r2SCAN run on trigonal InAlPSb (P3m1, no. 156), (11-20) surface plane, 6.4 Å thin film finished: mean distance to the closest neighbouring atom = 2.461 angstrom, extent of the slab's atomic coordinates along the surface normal = 4.896 angstrom, separation of the closest pair of atoms = 2.297 angstrom
HSE06 run on triclinic Cs2AlGaC4O12 (P-1, no. 2) finished: Ga–neighbour distance averaged over the 6 closest atoms = 1.973 angstrom
LDA run on rhombohedral Ti4C3O (R-3m, no. 166) finished: electronic density of states near the Fermi level (within about 0.4 eV) = 0.398 states/eV per atom
r2SCAN run on Pb3Sn3S4Se2 (P-1), neutral S-on-Pb antisite (site 2 of 2), 36-atom cell finished: mean outward NN displacement Δr around the defect = 0.347 angstrom, maximum host-atom displacement = 0.599 angstrom
PBEsol run on monoclinic CoAu3Cu2Sn6 (C2/m, no. 12), (100) surface plane, 13.0 Å thin film finished: E_vac − E_F = 4.71 eV
optB88-vdW run on Nb6VPd (I4/mmm), (100) surface, 9.1 Å film (remark: doubtful: it includes the strain energy of another functional's geometry) finished: specific surface energy = 2.22 J m⁻²
PBEsol run on tetragonal Sc2TiZn3 (P4/mmm, no. 123), (110) surface plane, 6.9 Å thin film finished: electronic density of states near the Fermi level (within about 0.2 eV) = 1.181 states/eV per atom
r²SCAN+rVV10 run on MoSn4S10 (C2/m), sheet, 1 layer finished: formation enthalpy = -0.52 eV per atom